Computed values

When a substitutional magnesium impurity at the indium site (11-fold site) in tetragonal In5PdCa in P4/mmm (1 in 20) is calculated with HSE06 (remark: doubtful), the density of states within about 0.4 eV of the Fermi level is 0.278 states/eV per atom.
We ran PBEsol on Pd10ZnCd in P4/mmm and found that its theoretical band gap is 0.00 eV.
We ran HSE06 on a substitutional sulfur impurity at the fluorine site in tetragonal BiMgBaF in P4/nmm (1 in 8) (remark: doubtful) and found that its net spin moment of the cell is 1 μB.
We ran r²SCAN on a neutral gold vacancy (site 3 of 3) in tetragonal ZnAu3Sc2Mg2 in P-4m2 (32-atom cell, from the pure elements) and found that its formation energy is 2.12 eV.
We ran r²SCAN on a substitutional zinc impurity at the silicon site (5-fold site) in orthorhombic AgAu4Ba2Si3 in C222 (1 in 9) and found that its substitution energy is -0.29 eV.
We ran vdW-DF-cx on monoclinic Ta4Se7S in Pm (remark: doubtful: it includes the strain energy of another functional's geometry) and found that its energy of mixing from TaSe2 and TaS2 in the R3m structure is 2.553 meV/atom.
We ran PBEsol on Ga substituting for Cu in CuCr2Te4 in I41/amd (1 in 4) and found that its substitution energy is -0.01 eV.
When monoclinic InSnS2Br in P2_1/m is calculated with r²SCAN+rVV10, the mean spacing of the layers is 6.342 Å.